Relaxed structures from a DFT study of interstitial Na at the Si core of the 90° Shockley partial in SiC (F-43m)

They can include metastable forms and reference structures, such as a clean host or a free molecule. Learned potentials proposed many of the starting structures, and made any amorphous part.

The defect in the dipole's cell (C288NaSi288, charge +1), relaxed in r2SCAN:
577
Lattice="15.0888 -15.1411 0.0158 16.9147 15.1411 -0.0209 0 0 12.3218" pbc="T T T"
Si 17.456 -12.286 0.013
C 12.055 -10.417 0.009
Si 13.837 -9.783 0.009
C 8.44 -7.889 0.016
C 15.646 -5.364 0.003
C 20.928 -5.38 0.005
Si 6.558 -4.753 0.01
Si 22.7 -4.783 0.022
Si 17.436 -4.735 0.002
C 6.39 -2.866 0.008
C 22.754 -2.899 0.023
C 27.843 -2.914 0.007
C 17.544 -2.845 0
Si 2.854 -2.197 0.012
Si 14.063 -2.192 0
C 2.609 -0.31 0.034
C 14.312 -0.31 0.003
Si 0.804 0.321 0.005
Si 6.043 0.359 0.026
C 16.286 2.214 -0.002
C 27.268 2.157 0.005
C 11.106 2.481 -0.001
Si 18.088 2.844 -0.006
Si 29.044 2.827 -0.007
Si 12.872 2.956 0
C 18.154 4.732 0
C 23.549 4.678 0.028
C 12.886 4.803 0.007
Si 19.949 5.348 0.005
Si 25.351 5.323 0.004
Si 14.645 5.399 0.003
C 19.957 7.243 0.002
C 9.338 7.253 -0.003
C 14.641 7.269 0.006
Si 11.103 7.862 0.02
Si 16.402 7.894 0
Si 21.741 7.867 0.006
C 11.08 9.721 0.047
C 16.359 9.778 -0.004
C 21.7 9.762 -0.004
Si 12.825 10.36 0.006
Si 18.119 10.409 -0.007
C 18.019 12.297 -0.015
Si 14.467 12.909 -0.017
Si 23.546 2.753 0.065
Si 24.523 -2.321 0.17
Si 11.052 0.714 0.186
C 25.057 -0.499 0.605
Si 8.8 0.584 1.202
C 26.59 -0.492 1.316
C 9.357 -2.775 1.448
C 13.052 -12.936 1.547
C 14.739 -10.408 1.548
C 20.031 -10.368 1.532
Si 16.506 -9.773 1.548
C 11.13 -7.892 1.546
C 16.492 -7.886 1.544
C 21.775 -7.878 1.539
Si 12.931 -7.262 1.546
Si 18.263 -7.252 1.544
C 12.967 -5.356 1.545
C 18.294 -5.37 1.542
C 7.533 -5.314 1.544
Si 20.069 -4.753 1.545
Si 9.354 -4.69 1.509
Si 14.777 -4.733 1.544
C 20.153 -2.869 1.539
C 14.888 -2.837 1.547
Si 16.71 -2.203 1.539
C 22.175 -0.381 1.489
C 16.946 -0.317 1.527
Si 18.772 0.312 1.499
Si 30.171 0.311 1.512
C 3.259 2.228 1.535
C 13.658 2.229 1.54
C 18.965 2.199 1.529
C 8.444 2.368 1.474
Si 20.799 2.803 1.534
Si 4.979 2.904 1.52
Si 15.44 2.857 1.542
Si 10.199 3 1.545
C 15.5 4.742 1.543
C 20.846 4.706 1.543
C 26.244 4.664 1.539
C 10.219 4.831 1.547
Si 6.694 5.409 1.511
Si 11.996 5.402 1.548
Si 17.279 5.37 1.542
C 22.661 7.243 1.549
C 17.288 7.26 1.541
Si 13.749 7.882 1.548
Si 19.066 7.887 1.541
C 13.711 9.755 1.549
C 19.029 9.783 1.537
Si 15.459 10.398 1.537
Si 20.803 10.42 1.539
C 15.365 12.282 1.525
Si 17.101 12.931 1.525
C 16.884 14.821 1.52
Si 14.813 -12.297 1.551
Si 11.132 -9.81 1.551
Si 23.545 -7.285 1.552
Si 7.538 -7.247 1.559
C 23.541 -5.44 1.559
Si 25.29 -4.833 1.626
C 3.793 -2.821 1.563
Si 21.928 -2.271 1.553
Si 26.964 -2.327 1.555
Si 5.556 -2.152 1.591
Si 11.408 -2.182 1.569
C 5.324 -0.262 1.618
C 11.771 -0.29 1.589
Si 3.469 0.343 1.567
Si 13.531 0.335 1.562
Si 26.27 2.724 1.552
Si 22.653 5.321 1.568
C 11.989 7.257 1.558
C 25.262 -2.992 1.715
C 24.386 2.107 1.657
Si 23.923 0.232 1.869
C 9.1 -0.269 2.888
Si 8.584 -2.106 3.019
C 29.276 -0.336 3.011
Si 21.346 0.269 3.019
Si 27.401 0.265 2.964
Si 7.57 2.968 3.029
C 7.577 4.815 3.05
C 15.714 -12.928 3.09
Si 17.462 -12.287 3.094
C 12.052 -10.425 3.088
C 17.396 -10.404 3.087
Si 13.835 -9.787 3.087
Si 19.149 -9.761 3.083
C 8.441 -7.888 3.096
C 13.825 -7.89 3.084
C 19.133 -7.889 3.083
Si 15.61 -7.26 3.084
Si 20.895 -7.271 3.082
Si 10.236 -7.241 3.084
C 15.648 -5.368 3.082
C 20.904 -5.415 3.085
C 10.256 -5.31 3.07
Si 22.669 -4.842 3.093
Si 12.083 -4.723 3.088
Si 17.436 -4.737 3.082
Si 6.641 -4.646 3.093
C 22.677 -3.017 3.089
C 27.845 -2.901 3.103
C 12.186 -2.817 3.114
C 17.541 -2.848 3.079
C 6.63 -2.672 3.089
Si 2.848 -2.2 3.096
Si 14.051 -2.189 3.095
Si 19.333 -2.223 3.077
C 2.618 -0.308 3.091
C 14.308 -0.306 3.115
C 19.552 -0.335 3.057
Si 0.817 0.322 3.073
Si 16.12 0.327 3.087
Si 10.868 0.356 3.1
C 11.017 2.247 3.057
C 16.292 2.214 3.079
C 21.662 2.156 3.097
C 27.244 2.163 3.065
C 5.823 2.35 3.071
Si 18.094 2.843 3.074
Si 29.033 2.816 3.061
Si 12.797 2.865 3.077
C 12.848 4.742 3.083
C 18.161 4.736 3.079
C 23.547 4.679 3.129
Si 25.352 5.322 3.086
Si 9.339 5.419 3.083
Si 14.622 5.368 3.083
Si 19.958 5.357 3.083
C 14.627 7.247 3.085
C 9.336 7.265 3.087
C 19.974 7.263 3.08
Si 11.106 7.856 3.104
Si 16.394 7.884 3.081
Si 21.767 7.9 3.085
C 11.089 9.705 3.131
C 16.354 9.77 3.078
C 21.754 9.825 3.075
Si 12.824 10.362 3.095
Si 18.116 10.405 3.076
C 18.013 12.294 3.068
Si 14.461 12.918 3.057
Si 6.01 0.499 3.22
Si 23.535 2.755 3.186
Si 24.358 -2.346 3.267
C 23.847 -0.512 3.731
Si 8.107 0.513 4.255
C 22.309 -0.501 4.405
C 26.734 -0.38 4.548
C 13.038 -12.94 4.622
Si 14.808 -12.303 4.628
C 14.736 -10.412 4.628
C 20.03 -10.364 4.633
Si 11.151 -9.786 4.629
Si 16.504 -9.777 4.627
C 11.141 -7.877 4.622
C 16.49 -7.89 4.624
C 21.776 -7.876 4.624
Si 12.937 -7.257 4.624
Si 18.26 -7.257 4.622
Si 23.544 -7.276 4.641
Si 7.542 -7.236 4.636
C 12.975 -5.358 4.62
C 18.289 -5.377 4.622
C 23.542 -5.424 4.646
C 7.547 -5.302 4.63
Si 20.063 -4.766 4.623
Si 9.361 -4.667 4.62
Si 14.781 -4.734 4.622
C 20.14 -2.893 4.62
C 3.799 -2.833 4.625
C 14.896 -2.843 4.624
C 9.4 -2.732 4.612
Si 21.91 -2.327 4.611
Si 26.958 -2.271 4.632
Si 16.711 -2.204 4.621
Si 5.564 -2.147 4.632
C 16.947 -0.319 4.621
Si 3.414 0.334 4.649
Si 13.445 0.345 4.649
Si 18.751 0.316 4.603
Si 30.15 0.308 4.571
C 3.254 2.228 4.624
C 13.638 2.224 4.62
C 18.953 2.205 4.617
C 8.438 2.323 4.552
Si 20.78 2.819 4.621
Si 26.34 2.805 4.637
Si 4.976 2.909 4.624
Si 10.193 2.909 4.602
Si 15.428 2.85 4.618
C 15.494 4.736 4.621
C 20.841 4.72 4.627
C 26.28 4.71 4.622
C 10.215 4.772 4.611
Si 22.648 5.339 4.649
Si 6.696 5.407 4.6
Si 11.984 5.376 4.628
Si 17.276 5.366 4.619
C 11.985 7.239 4.639
C 17.287 7.256 4.62
C 22.663 7.258 4.63
Si 13.746 7.87 4.628
Si 19.067 7.885 4.62
C 13.712 9.743 4.628
C 19.032 9.779 4.614
Si 15.457 10.397 4.616
Si 20.808 10.419 4.615
C 15.363 12.286 4.603
Si 17.101 12.931 4.604
C 16.885 14.823 4.585
Si 25.299 -4.822 4.685
C 25.277 -2.972 4.74
Si 11.293 -2.151 4.654
C 5.162 -0.283 4.686
C 11.58 -0.267 4.696
C 24.559 2.141 4.741
Si 24.99 0.259 4.954
C 7.828 -0.284 5.966
Si 21.52 0.26 6.048
C 10.272 -5.329 6.146
Si 8.316 -2.138 6.09
C 19.642 -0.338 6.101
C 29.359 -0.34 6.126
Si 27.566 0.263 6.082
C 21.694 2.158 6.137
C 5.875 2.255 6.148
Si 7.587 2.935 6.108
C 7.579 4.79 6.132
C 18.024 12.298 6.146
Si 14.465 12.908 6.144
C 15.709 -12.928 6.171
Si 17.457 -12.286 6.174
C 12.056 -10.418 6.17
C 17.395 -10.399 6.169
Si 13.838 -9.784 6.169
Si 19.147 -9.744 6.165
C 8.443 -7.882 6.176
C 13.827 -7.889 6.164
C 19.137 -7.871 6.164
Si 15.611 -7.259 6.165
Si 20.905 -7.252 6.164
Si 10.241 -7.246 6.162
C 15.649 -5.367 6.162
C 20.927 -5.38 6.167
Si 22.699 -4.782 6.184
Si 6.597 -4.697 6.171
Si 12.091 -4.721 6.156
Si 17.438 -4.736 6.162
C 22.754 -2.898 6.185
C 27.841 -2.916 6.168
C 6.522 -2.805 6.166
C 12.2 -2.825 6.152
C 17.549 -2.846 6.158
Si 2.866 -2.197 6.172
Si 14.044 -2.196 6.158
Si 19.346 -2.22 6.151
C 2.612 -0.31 6.195
C 14.3 -0.313 6.163
Si 0.806 0.321 6.166
Si 16.103 0.325 6.151
Si 6.049 0.361 6.181
C 16.281 2.213 6.158
C 27.269 2.157 6.166
C 11.072 2.348 6.156
Si 18.085 2.844 6.155
Si 23.547 2.756 6.226
Si 29.044 2.827 6.154
Si 12.826 2.903 6.161
C 18.155 4.734 6.161
C 23.55 4.682 6.189
C 12.867 4.767 6.167
Si 25.352 5.328 6.165
Si 9.343 5.392 6.15
Si 14.63 5.381 6.164
Si 19.952 5.355 6.165
C 9.338 7.245 6.159
C 14.634 7.257 6.167
C 19.965 7.253 6.163
Si 11.102 7.856 6.181
Si 16.398 7.889 6.161
Si 21.754 7.886 6.167
C 11.079 9.717 6.208
C 16.359 9.775 6.157
C 21.728 9.789 6.157
Si 12.824 10.357 6.167
Si 18.122 10.409 6.154
Si 24.523 -2.321 6.331
Si 10.917 0.504 6.303
C 25.057 -0.499 6.766
Si 8.817 0.502 7.337
C 26.59 -0.492 7.477
C 9.412 -2.734 7.604
C 22.175 -0.381 7.65
C 8.451 2.316 7.634
C 13.053 -12.937 7.707
Si 14.814 -12.298 7.711
C 14.739 -10.409 7.709
C 20.031 -10.369 7.694
Si 11.132 -9.81 7.71
Si 16.506 -9.774 7.708
C 11.132 -7.893 7.703
C 16.492 -7.886 7.705
C 21.775 -7.882 7.7
Si 12.933 -7.265 7.702
Si 18.262 -7.252 7.705
Si 23.544 -7.288 7.711
Si 7.544 -7.235 7.719
C 12.973 -5.363 7.696
C 18.294 -5.37 7.703
C 23.54 -5.442 7.719
C 7.548 -5.298 7.708
Si 20.069 -4.752 7.706
Si 9.366 -4.668 7.664
Si 14.78 -4.735 7.701
C 20.153 -2.869 7.7
C 3.816 -2.815 7.715
C 14.898 -2.84 7.695
Si 21.928 -2.27 7.714
Si 26.963 -2.328 7.716
Si 16.714 -2.204 7.694
Si 5.599 -2.148 7.726
Si 11.34 -2.149 7.665
C 16.947 -0.317 7.683
Si 3.475 0.343 7.726
Si 13.51 0.333 7.717
Si 18.772 0.312 7.657
Si 30.171 0.311 7.672
C 3.261 2.227 7.697
C 13.65 2.222 7.703
C 18.966 2.2 7.688
Si 26.27 2.725 7.712
Si 20.8 2.805 7.693
Si 4.982 2.903 7.681
Si 15.431 2.854 7.701
Si 10.2 2.953 7.687
C 15.496 4.739 7.703
C 20.848 4.71 7.703
C 26.245 4.664 7.699
C 10.219 4.799 7.701
Si 22.655 5.327 7.728
Si 6.696 5.402 7.671
Si 11.989 5.386 7.705
Si 17.277 5.37 7.701
C 11.987 7.246 7.718
C 17.289 7.26 7.702
C 22.666 7.252 7.71
Si 13.746 7.876 7.708
Si 19.068 7.89 7.701
C 13.71 9.751 7.709
C 19.036 9.786 7.696
Si 15.458 10.396 7.697
Si 20.813 10.428 7.695
C 15.364 12.28 7.684
Si 17.1 12.93 7.683
C 16.884 14.821 7.68
Si 25.289 -4.835 7.786
C 5.335 -0.26 7.777
C 11.764 -0.299 7.753
C 24.386 2.107 7.817
C 25.262 -2.993 7.876
Si 23.923 0.233 8.03
C 9.101 -0.286 9.075
Si 27.401 0.264 9.124
C 12.051 -10.425 9.248
C 17.395 -10.404 9.249
Si 13.835 -9.787 9.247
Si 19.149 -9.761 9.243
C 13.825 -7.891 9.244
C 19.132 -7.889 9.244
Si 15.61 -7.26 9.244
Si 20.894 -7.272 9.241
Si 10.238 -7.245 9.239
C 15.648 -5.368 9.242
C 20.903 -5.415 9.245
C 10.261 -5.316 9.223
Si 12.09 -4.737 9.231
Si 17.436 -4.736 9.242
C 22.677 -3.017 9.25
C 12.215 -2.832 9.198
C 17.542 -2.848 9.238
Si 2.848 -2.201 9.244
Si 14.069 -2.189 9.233
Si 19.333 -2.222 9.237
Si 8.587 -2.12 9.174
C 2.62 -0.309 9.25
C 19.553 -0.335 9.216
C 29.276 -0.336 9.172
Si 0.818 0.322 9.232
Si 16.123 0.328 9.242
Si 21.346 0.27 9.179
C 11.019 2.246 9.226
C 16.293 2.214 9.237
C 27.244 2.163 9.225
C 5.825 2.347 9.234
Si 18.095 2.843 9.233
Si 29.033 2.816 9.221
Si 7.579 2.947 9.182
Si 12.797 2.865 9.237
C 12.848 4.741 9.245
C 18.161 4.736 9.238
C 7.581 4.8 9.207
Si 25.353 5.322 9.246
Si 9.34 5.411 9.232
Si 14.622 5.368 9.243
Si 19.958 5.356 9.242
C 14.627 7.247 9.246
C 9.336 7.26 9.242
C 19.974 7.262 9.24
Si 16.394 7.884 9.241
Si 21.767 7.899 9.245
C 16.354 9.77 9.237
C 21.754 9.824 9.236
Si 18.115 10.405 9.233
C 18.013 12.294 9.222
Si 14.461 12.918 9.216
C 15.715 -12.928 9.25
Si 17.463 -12.287 9.255
C 8.441 -7.889 9.255
Si 22.669 -4.843 9.252
Si 6.641 -4.648 9.253
C 27.845 -2.901 9.263
C 6.629 -2.676 9.254
C 14.316 -0.305 9.265
Si 10.877 0.358 9.256
C 21.662 2.157 9.256
Si 23.535 2.755 9.346
C 23.547 4.679 9.289
Si 11.105 7.854 9.262
C 11.088 9.704 9.29
Si 12.824 10.361 9.255
Si 24.357 -2.346 9.428
Si 6.005 0.497 9.379
C 23.846 -0.513 9.892
Si 8.09 0.506 10.416
C 22.308 -0.501 10.565
Si 11.432 -2.214 10.719
C 26.734 -0.379 10.709
Si 30.15 0.309 10.731
C 8.444 2.314 10.726
Si 10.192 2.933 10.748
C 16.886 14.824 10.745
C 13.038 -12.939 10.783
Si 14.807 -12.303 10.789
C 14.735 -10.411 10.789
C 20.03 -10.365 10.793
Si 11.15 -9.788 10.789
Si 16.504 -9.776 10.788
C 11.141 -7.879 10.782
C 16.489 -7.889 10.786
C 21.777 -7.877 10.782
Si 7.536 -7.251 10.796
Si 12.937 -7.258 10.783
Si 18.259 -7.256 10.783
Si 23.545 -7.276 10.798
C 12.974 -5.357 10.778
C 18.288 -5.376 10.784
C 23.543 -5.424 10.805
C 7.532 -5.322 10.794
Si 20.062 -4.766 10.783
Si 25.299 -4.822 10.844
Si 9.352 -4.701 10.773
Si 14.781 -4.734 10.781
C 20.138 -2.892 10.781
C 3.775 -2.84 10.778
C 9.352 -2.801 10.756
C 14.896 -2.841 10.779
Si 21.91 -2.327 10.772
Si 26.958 -2.27 10.793
Si 5.522 -2.155 10.769
Si 16.714 -2.203 10.78
C 5.158 -0.289 10.85
C 16.949 -0.317 10.78
Si 3.41 0.334 10.811
Si 18.753 0.316 10.763
Si 13.474 0.355 10.802
C 3.253 2.227 10.785
C 13.65 2.236 10.783
C 18.954 2.205 10.777
Si 20.78 2.817 10.781
Si 26.34 2.804 10.798
Si 4.976 2.909 10.783
Si 15.439 2.856 10.776
C 15.499 4.741 10.782
C 20.839 4.717 10.788
C 26.28 4.708 10.782
C 10.214 4.788 10.767
Si 22.646 5.333 10.809
Si 6.696 5.407 10.754
Si 11.988 5.387 10.785
Si 17.279 5.368 10.779
C 11.986 7.246 10.799
C 22.658 7.249 10.791
C 17.287 7.256 10.78
Si 13.748 7.875 10.788
Si 19.065 7.882 10.78
C 13.713 9.746 10.788
C 19.025 9.775 10.773
Si 15.458 10.399 10.776
Si 20.797 10.411 10.771
C 15.364 12.287 10.763
Si 17.101 12.932 10.762
C 25.277 -2.972 10.9
C 11.624 -0.238 10.862
C 24.559 2.141 10.902
Si 24.989 0.259 11.115
Na 9.967 -1.16 12.144
C 7.822 -0.319 12.156
Si 21.519 0.259 12.209
Si 27.567 0.263 12.242
C 15.708 -12.928 12.332
C 17.395 -10.399 12.33
Si 19.147 -9.743 12.325
C 13.824 -7.885 12.327
C 19.137 -7.87 12.325
Si 10.24 -7.254 12.324
Si 15.61 -7.257 12.327
Si 20.906 -7.252 12.323
C 10.268 -5.34 12.309
Si 12.089 -4.736 12.319
C 12.21 -2.829 12.313
Si 8.1 -2.285 12.266
Si 19.344 -2.22 12.313
C 19.64 -0.338 12.263
C 29.36 -0.339 12.287
Si 16.112 0.327 12.313
C 21.693 2.157 12.299
C 5.875 2.254 12.31
Si 7.579 2.952 12.263
C 7.577 4.801 12.289
Si 9.341 5.405 12.309
